Computed values

## amorphous SiO2 with 1.4 free OH per nm², ligand transfer O* + COF2 → O-COF* + F*, which hands F to a top Si atom (originally bonded to 4 O), 1.45 nm² cell
r2SCAN+rVV10 results
remark: one patch of a glass that a learned potential made; the site is in a strained three-membered ring; the surface is metastable, as it has a lower form
Bader atomic charge of the reacting silicon atom in the transition-state structure: 3.34 e
Bader atomic charge of the reacting oxygen atom in the transition-state structure: -1.45 e
Bader atomic charge of the reacting carbon atom in the transition-state structure: 2.30 e
Bader atomic charge of the reacting fluorine atom in the transition-state structure: -0.67 e

## ordered GeSe0.25S0.75 in P-1, triclinic, substitutional Ga impurity at the Ge site (GaGe), ordered compound, not a random alloy, Wyckoff site 2i, 3 × S at d_avg = 2.44 Å
HSE06 results
remark: not checked against measurements
most positive stable charge state: 1 e
q_min (lowest stable charge state): -1 e